We ran N12 on Sb3GaN2As2 (Cmm2) and found that its average DOS within approximately ±0.2 eV of the Fermi level is 0.266 states/eV per atom.

We ran PET-OMAD-S+D3(BJ) (machine-learned potential) on InGa3Al2P6 (C222) and found that its E_f is -0.4 eV atom⁻¹.